Computed values

orthorhombic AgAl₃ [Cmcm] was studied in DFT (PBEsol), where its electronic density of states near the Fermi level (within about 0.2 eV) equals 0.357 states/eV per atom.
tetragonal RuPt₂Li [P4/mmm] was studied in LAK, where its electronic density of states near the Fermi level (within about 0.2 eV) equals 0.927 states/eV per atom and its avg. Fermi velocity vF equals 3.830 10⁵ m/s.
LaNi2P2 [I4/mmm] (at 7.5 GPa) was studied in DFT-LDA, where its electronic density of states near the Fermi level (within about 0.2 eV) equals 0.347 states/eV per atom.
Within DFT (r2SCAN), tetragonal SrAu₂Si₂ [I4/mmm] is found to have an electronic density of states near the Fermi level (within about 0.2 eV) of 0.292 states/eV per atom.